| compound | case | functional | remark | result |
|---|---|---|---|---|
| a-InGaZnO4 (6.9 OH/nm²) | band of the rock of SiH3 bonded to O (mixed with the skeletal bend at SiH3 bonded to O; 2 modes per cell) at the reacting site after the step O-H* + SiH3(NiPr2) → O-SiH3* + HNiPr2, in-plane cell area of 1.2 nm² | r2SCAN+rVV10 | not checked against measurements; one small patch, and a learned potential made the glass; the product may have lower forms | infrared intensity per cell for polarization perpendicular to the surface 30 km/mol |
| Si0.5Ge0.5(100) with each dimer bearing OH at its Si end and H at its Ge end, on alternating sides from dimer to dimer along the row | band of the bend of GeH bonded to Ge and two Si (2 modes per cell) at the reacting site before the step O-H* + Hf(NMe2)4 → O-Hf(NMe2)3* + HNMe2, in-plane cell area of 1.2 nm² | GGA-PBEsol | not checked against measurements; one random arrangement of the alloy | infrared intensity per cell for polarization perpendicular to the surface 0.6 km/mol |
| bare silicon (001) surface with a 2×1 reconstruction | band of the wag of NH2 bonded to Ge (mixed with the Ge-N stretch of NH2 bonded to Ge; one mode per cell) at the reacting site after the step NH3(g) → NH2* + H* (at neighbouring atoms of two dimers in one row (bare Ge and bare Ge)), in-plane cell area of 2.4 nm² | GGA-PBEsol | not checked against measurements; the product may have lower forms; rough, from few k-points | total in-plane IR intensity per cell (both components added) 74 km/mol |
| α-cristobalite SiO2(101) surface with 4.9 single silanol groups per nm² | band of the bend of OH bonded to Hf and Si (mixed with the Si-O stretch of OH bonded to Si; bend of OH bonded to Si; 2 modes per cell) at the reacting site before the step Hf-O-H* + Ti(OMe)4 → Hf-O-Ti(OMe)3* + MeOH (earlier: HfCl4 binds at O-H and loses Cl as HCl, then H2O replaces the grafted group's Cl with OH, releasing HCl (three times)), in-plane cell area of 1.6 nm² | r2SCAN+rVV10 | not checked against measurements | infrared intensity per cell for polarization perpendicular to the surface 16 km/mol |
| β-Si3N4(0001) surface terminated with 6.0 NH2 and 6.0 NH per nm² | band of the antisymmetric N-H stretch of weakly hydrogen-bonded NH2 bonded to Si (3 modes per cell) at the reacting site before the step N-H* + Mo(NtBu)2(NMe2)2 → N-Mo(NtBu)2(NMe2)* + HNMe2, in-plane cell area of 1.5 nm² | GGA-PBEsol | not checked against measurements; rough, from few k-points | total in-plane IR intensity per cell (both components added) 110 km/mol |
| bare Mo(110) | band of the antisymmetric deformation of CH3 bonded to In and Mo (the higher in wavenumber of 2 such; one mode per cell) at the reacting site after the step InMe3 → InMe2* + Me*, 1.1 nm² cell | GGA-PBEsol | not checked against measurements; the product may have lower forms | infrared intensity per cell for polarization perpendicular to the surface 5.4 km/mol |
| (0001)-oriented α-Al2O3 with a hydroxylated surface (15.3 bridging OH sites/nm²) | band of the C-C stretch of CH bonded to two C and Hf (mixed with the bend of CH bonded to two C and Hf; C-C stretch of CH3 bonded to C; the 4th highest in wavenumber of 4 such; one mode per cell) at the reacting site after the step O-H* + Hf(MeCp)2Me(OMe) → O-Hf(MeCp)2(OMe)* + CH4, in-plane cell area of 1.4 nm² | rev-vdW-DF2 | not checked against measurements; the product may have lower forms | infrared intensity per cell for polarization perpendicular to the surface 0.1 km/mol |
| hydroxylated monoclinic HfO2(-111) with terminal and bridging OH densities of 2.3 and 2.3 nm⁻² respectively | band of the torsion of OH bonded to Hf (mixed with the motion of the slab's own bonds; one mode per cell) at the reacting site before the step O-H* + Si(nPr)Cl3 → O-Si(nPr)Cl2* + HCl, in-plane cell area of 1.3 nm² | r2SCAN+rVV10 | not checked against measurements; less sure, as it couples to atoms that were held | infrared intensity per cell for polarization perpendicular to the surface 21 km/mol |
| unpassivated Ge(100) reconstructed into asymmetric dimers with p(2×2) periodicity | band of the C-C stretch of CH3 bonded to C (mixed with the N-C stretch of CH3 bonded to N; the 2nd highest in wavenumber of 3 such; 2 modes per cell) at the reacting site after the step Hf(NEtMe)4 → Hf(NEtMe)3* + NEtMe*, in-plane cell area of 1.3 nm² | r2SCAN+rVV10 | not checked against measurements; the product may have lower forms | infrared intensity per cell for polarization perpendicular to the surface 30 km/mol |